First-principles data

Within HSE06, ScGa4AlP6 (space group P3m1) is found to have a theoretical band gap of 1.72 eV.